* tetragonal InBi3Te4 (space group I4/mmm, no. 139): DFT-HSE06 calculated band gap including spin-orbit coupling 0.00 eV